Q: What does BEEF-vdW give for K at the Ba position (KBa) (9-fold site) in Ba3SrPt2O9 in No. 164 (1 in 6)?
A: The electronic DOS in a window of about ±0.4 eV centered on the Fermi energy is 0.693 states/eV per atom.

Q: What does r2SCAN+rVV10+SOC give for Zn at the Mg position (ZnMg) in Mg2ScPd in No. 63 (1 in 12)?
A: The electronic DOS in a window of about ±0.4 eV centered on the Fermi energy is 0.584 states/eV per atom.

Task: estimate the HISS result for a neutral vacancy on the Si sublattice (VSi) (site 4 of 5) in SnSi5C2Ge4 in No. 1 (24-atom cell).
Answer: electronic DOS in a window of about ±0.4 eV centered on the Fermi energy 0.076 states/eV per atom

Q: What does optB86b-vdW give for ZrAuGaSn in No. 47?
A: The electronic DOS in a window of about ±0.4 eV centered on the Fermi energy is 0.454 states/eV per atom.

Task: estimate the LDA result for RhSi2 in No. 64 (remark: doubtful).
Answer: electronic DOS in a window of about ±0.4 eV centered on the Fermi energy 0.333 states/eV per atom

Task: estimate the PBEsol result for a neutral vacancy on the B sublattice (VB) (3-fold site) in TiCo2B4 in No. 71 (35-atom cell).
Answer: electronic DOS in a window of about ±0.4 eV centered on the Fermi energy 0.561 states/eV per atom

Task: estimate the HSE03 result for a neutral Sn vacancy (site 3 of 3) in La4PdSn3 in Pmm2 (32-atom cell).
Answer: electronic DOS in a window of about ±0.4 eV centered on the Fermi energy 0.759 states/eV per atom

Q: What does PBEsol give for Ge at the P position (GeP) in CsGaP in No. 71 (1 in 10)?
A: The electronic DOS in a window of about ±0.4 eV centered on the Fermi energy is 0.260 states/eV per atom.

Q: What does optB86b-vdW give for a neutral vacancy on the Ti sublattice (VTi) (site 3 of 4) in Ti7CN6 in No. 12 (42-atom cell)?
A: The electronic DOS in a window of about ±0.4 eV centered on the Fermi energy is 0.338 states/eV per atom.

Task: estimate the r2SCAN result for Re at the W position (ReW) (next to 8 Al and 4 Cu) in W4CoCuAl10 in No. 123 (12.5% Re).
Answer: electronic DOS in a window of about ±0.4 eV centered on the Fermi energy 0.276 states/eV per atom, electron spin polarization in an energy window around E_F -37.26 %, net spin magnetisation per cell 3.342 Bohr magnetons and maximum site-projected spin moment 1.602 Bohr magnetons

Task: estimate the rev-vdW-DF2 result for neutral antisite Rh on the Al sublattice (RhAl) in Ca2Rh3Al in No. 166 (24-atom cell).
Answer: electronic DOS in a window of about ±0.4 eV centered on the Fermi energy 0.723 states/eV per atom

Task: estimate the r2SCAN result for NbSe5 in No. 63 (remark: doubtful).
Answer: electronic DOS in a window of about ±0.4 eV centered on the Fermi energy 0.366 states/eV per atom